First-principles data

ordered Ga0.125Al0.875N (Cm), Bi-for-Ga substitution, ordered alloy | r²SCAN | QTAIM charge of the Bi atom with the defect in the +2 charge state 1.94 e | QTAIM charge of the Bi atom with the defect in the +1 charge state 1.65 e | QTAIM charge of the Bi atom with the defect in the 0 charge state 1.44 e | QTAIM charge of the Bi atom with the defect in the -1 charge state 0.90 e